1. NbReSi in Ima2, (110) surface plane: DFT-r2SCAN surface energy 2.66 J/m²